Calculated properties

With DFT (PBE), we obtain for YCo3B2 (space group P6/mmm) (+1% biaxial strain in the (0001) plane) a strain normal to the (0001) plane of -0.986 %.

Calculations on CaMgB8 (space group Pmn2_1) (-1.5% biaxial strain in the (001) plane) with PET-OMat-S (machine-learned potential) yield an energy relative to the unstrained cell of 4.623 meV/atom and a mean in-plane stress, positive in tension of -5.465 GPa.